Computed values

[HSE06-D3(BJ) on r2SCAN+rVV10 geometries] a parallel bilayer of BN midway between Ab Bc and Ab Ca stacking, under a vertical pressure of 2 GPa, sites lettered from the bottom, anions in capitals (remark: not checked against measurements; sensitive to the layer spacing, which this method didn't relax): energy (enthalpy) relative to Ab Bc stacking = 6.21 meV per unit cell